With r2SCAN meta-GGA, we obtain for tetragonal BeSiP<sub>2</sub> (I-42d) an energy released on O<sub>2</sub> uptake of 9.23 eV per molecule and an O<sub>2</sub> uptake by weight in the first reaction step of 16.2 %.
With r2SCAN meta-GGA, we obtain for trigonal SrCd<sub>2</sub>P<sub>2</sub> (P-3m1) an energy released on O<sub>2</sub> uptake of 7.83 eV per molecule and an O<sub>2</sub> uptake by weight in the first reaction step of 11.4 %.
With r²SCAN+rVV10, we obtain for Cs2ZnTe2 (Ibam) an energy released on O<sub>2</sub> uptake of 4.68 eV per molecule and an O<sub>2</sub> uptake by weight in the first reaction step of 2.7 %.
Calculations on monoclinic RhAs<sub>2</sub> (P2<sub>1</sub>/c) with r2SCAN meta-GGA yield an energy released on O<sub>2</sub> uptake of 3.45 eV per molecule and an O<sub>2</sub> uptake by weight in the first reaction step of 15.8 %.
Calculations on orthorhombic InGaSeS<sub>2</sub> (Cmc2<sub>1</sub>) with r²SCAN+rVV10 yield an energy released on O<sub>2</sub> uptake of 4.67 eV per molecule and an O<sub>2</sub> uptake by weight in the first reaction step of 4.9 %.
With r2SCAN meta-GGA, we obtain for chalcopyrite MgSiAs2 (I-42d) an energy released on O<sub>2</sub> uptake of 9.31 eV per molecule and an O<sub>2</sub> uptake by weight in the first reaction step of 12.7 %.
With r2SCAN meta-GGA, we obtain for BaTiN2 (P4/nmm) an energy released on O<sub>2</sub> uptake of 7.39 eV per molecule and an O<sub>2</sub> uptake by weight in the first reaction step of 15.0 %.
Calculations on CuBeGaSe3 (Cc) with r²SCAN+rVV10 (remark: the crystal is unstable) yield an energy released on O<sub>2</sub> uptake of 8.62 eV per molecule.
With r2SCAN meta-GGA, we obtain for orthorhombic CdP<sub>2</sub> (Pna2<sub>1</sub>) an energy released on O<sub>2</sub> uptake of 6.37 eV per molecule and an O<sub>2</sub> uptake by weight in the first reaction step of 21.4 %.
Calculations on monoclinic Rb<sub>4</sub>As<sub>2</sub>S<sub>5</sub> (Cc) with r²SCANh (remark: the crystal is unstable) yield an energy released on O<sub>2</sub> uptake of 5.64 eV per molecule.
Calculations on trigonal ScTi<sub>2</sub>N<sub>3</sub> (P-3m1) (species: O2) with r2SCAN meta-GGA yield an energy released on O<sub>2</sub> uptake of 8.04 eV per molecule and an O<sub>2</sub> uptake by weight in the first reaction step of 2.6 %.